Simulation summary

Formula & Symmetry & Method & Result \\
\hline
orthorhombic O$_7$Ra$_2$Ta$_2$ & Cmcm & HSE & ΔH$_f$ -3.01 eV atom⁻¹ \\
lautite (CuAsS) & Pnma & the study of doping limits (r²SCAN+rVV10, against HSE06's band edges) & n-type doping limit (E$_{CBM}$ − E$_F$) -0.13 eV; p-type doping limit relative to the valence band maximum -1.39 eV \\